## bare Ge(100), with buckled dimers (p(2×2)), O atom (bonded to 2 O) of intact adsorbed O3, coverage 0.78 per nm²
r2SCAN ΔSCF on r2SCAN+rVV10 geometries results
remark: not checked against measurements; at best metastable, as a reacted form is lower
initial-state part of the O 1s shift (relative to O bonded to 2 O in gaseous O3): -5.29 eV

## amorphous Al2O3 on amorphous InGaZn4O7, O atom (bonded to 3 Zn at 2.00 to 2.07 Å and 1 In at 2.17 Å; 6.0 Å from the defect's centre; 6.9 Å into the amorphous InGaZn4O7 from the interface) at N on O's site with added H (charge +3; spin moment 1 μB; 5.8 Å into the amorphous InGaZn4O7 from the interface) in a stack
PBEsol ΔSCF on HSE06 geometries results
remark: atoms' shifts narrowly missed their lab check; one small model of the interface; includes a wider rearrangement of the stack; atoms move off their sites
initial-state component of the O 1s CLS vs. the same atom in the defect-free cell: 0.60 eV
contribution of final-state screening to the oxygen 1s XPS shift compared with the same atom without the defect: -0.05 eV

## amorphous HfO2 on an amorphous Al2O3 substrate, O atom (bonded to 4 Hf at 2.06 to 2.51 Å; 2.6 Å from the defect's centre; 4.3 Å into the amorphous HfO2 from the interface) at an O vacancy (charge -2; spin moment 2 μB; 5.1 Å into the amorphous HfO2 from the interface) in a stack
PBEsol ΔSCF on HSE06 geometries results
remark: atoms' shifts narrowly missed their lab check; one small model of the interface; includes a wider rearrangement of the stack
initial-state component of the O 1s CLS vs. the same atom in the defect-free cell: -0.14 eV
contribution of final-state screening to the oxygen 1s XPS shift compared with the same atom without the defect: -0.12 eV

## hydroxylated hexagonal La2O3(0001), with 10.0 OH per nm², surface O atom (bonded to H and 3 La, and to Al of the adsorbate; 0.1 Å above the adsorbate-free surface's top heavy atom) beside the adsorbed product of the step O-H* + O-AlMeCl* → (O)2AlCl* + CH4 (earlier: AlMe2Cl monomer binds at O-H and loses Me as CH4), coverage 0.83 per nm²
r2SCAN ΔSCF on r2SCAN+rVV10 geometries results
remark: its lab check passed, but had no case like this; one of several forms of this termination; the surface is metastable, as it has a lower form; the substrate's O line converged slowly; the product may have lower forms
initial-state part of BE(O 1s) − BE(substrate O 1s): 1.66 eV

## α-cristobalite SiO2(101) with 4.9 Q³ silanols/nm², O atom (in C4H10O2Sb; bonded to C and Sb; accepting an H bond from O) of the adsorbed product of the step O-H* + Sb(OEt)3 → O-Sb(OEt)2* + EtOH, adsorption density 0.61 nm⁻²
r2SCAN ΔSCF on r2SCAN+rVV10 geometries results
remark: its lab check passed, but had no case like this; the product may have lower forms
initial-state part of BE(O 1s) − BE(substrate O 1s): -0.10 eV

## Si(100)-(2×1), with one H on each dimer atom, O atom (in C6H14O3V; bonded to V) of the adsorbed product of the step Si-H* + VO(OiPr)3 → Si-VO(OiPr)2* + iPrOH, coverage 0.85 per nm²
r2SCAN ΔSCF on r2SCAN+rVV10 geometries results
remark: not checked against measurements; the product may have lower forms
initial-state part of the O 1s shift (relative to O bonded to V in gaseous VO(OiPr)3): 0.47 eV

## amorphous HfO2 on an amorphous InGa3Zn2O8 substrate, O atom (bonded to 1 Ga at 1.86 Å, 1 Hf at 2.08 Å and 1 In at 2.12 Å; 2.1 Å from the defect's centre; 1.8 Å into the amorphous InGa3Zn2O8 from the interface) at a Ga vacancy with added 3 H (charge +3; spin moment 1 μB; 2.4 Å into the amorphous InGa3Zn2O8 from the interface) in a stack
PBEsol ΔSCF on HSE06 geometries results
remark: atoms' shifts narrowly missed their lab check; one small model of the interface; includes a wider rearrangement of the stack; an unsure alignment; atoms move off their sites
initial-state component of the O 1s CLS vs. the same atom in the defect-free cell: 0.70 eV
contribution of final-state screening to the oxygen 1s XPS shift compared with the same atom without the defect: -0.06 eV

## bare, unpassivated (001) surface of the monoclinic polymorph of HfO2, surface O atom (bonded to 2 Hf, and to C of the adsorbate; 0.1 Å above the adsorbate-free surface's top heavy atom; O-Hf 2.41 to 2.43 Å, O-adsorbate C 1.24 Å) beside reacted hexafluorobutadiene (split into C4F4 (on Hf and O) and 2 × F (on Hf)), adsorption density 0.95 nm⁻²
r2SCAN ΔSCF on r2SCAN+rVV10 geometries results
remark: its lab check passed, but had no case like this; the surface is metastable, as it has a lower form; other products may be lower
initial-state part of BE(O 1s) − BE(substrate O 1s): 2.51 eV

## ordered Hf0.5Zr0.5O2 in Pc, monoclinic, complex formed by La on the Zr site and La on the Hf site (LaZr–LaHf), polar orthorhombic phase, Hf and Zr in alternate (001) planes, charge 0, atom: O with 1 O at 1.50 Å, 2 Hf at 2.21 to 2.27 Å and 1 Zr at 2.40 Å, 4.5 Å from the defect
r2SCAN ΔSCF results
remark: such values missed their lab check
initial-state term of ΔE_B(O 1s) (defective minus perfect crystal, same site): 3.13 eV